Computed values

Co3Ga2Ge2 [Immm], (100) surface, 9.7 Å film by SG4 → electronic density of states near the Fermi level (within about 0.2 eV) 0.753 states/eV per atom
Al₂CaZn₂ [P4/nmm], tin substituting for zinc (5-fold site), 12.5% Sn doping by DFT-r2SCAN → lattice constant a 4.201 angstrom, cell length c 11.23 angstrom, average of the 5 shortest interatomic distances from the doping site 2.778 angstrom, atomic volume change ΔΩ/Ω_0 3.203 %
BaGa₂Si₂Sr₂ [Immm] by DFT-r2SCAN → atomic volume 28.2 Å3/atom
Ga3Al2P4Sb [R3m] by DFT-PBEsol → bulk elastic modulus 74 GPa
Sc₂SeTe [R3m] by DFT-r2SCAN → electronic density of states near the Fermi level (within about 0.4 eV) 0.440 states/eV per atom
MoIr3Al2 [P4/mmm], (110) surface, 4.1 Å film by DFT (LDA) → E_vac − E_F 5.19 eV
AlTi₂, film with its surfaces parallel to the (010) planes, approximately 9 Å thick, with Cd on the outermost Al sites by DFT-r2SCAN → electronic density of states near the Fermi level (within about 0.2 eV) 0.838 states/eV per atom, spin polarization around the Fermi energy 7.98 %, maximum site-projected spin moment 0.999 μB
BiCs₂F₆ [Fm3̄m] by DFT-PBEsol → atomic volume 22.4 Å3/atom
CN₅Ti₂W₄ [P3m1], neutral nitrogen vacancy (site 1 of 5), 48-atom host supercell, chemical potentials taken from the elemental phases by DFT-r2SCAN → formation enthalpy 0.13 eV
AlC₂Ta₂Zr [P6₃/mmc], neutral zirconium vacancy, 48-atom host supercell, chemical potentials taken from the elemental phases by DFT-HSE06 (remark: doubtful: it includes the strain energy of another functional's geometry) → formation enthalpy 6.19 eV
MgPbSe₂ [R3m], (112̄0) facet, 8.0 Å thick by r2SCAN+rVV10 → surface energy 0.49 J m-2
Al₃CuTi₄ [R3m], (112̄0) facet, 7.1 Å thick by DFT-HSE06 (remark: doubtful: it includes the strain energy of another functional's geometry) → surface energy 1.67 J m-2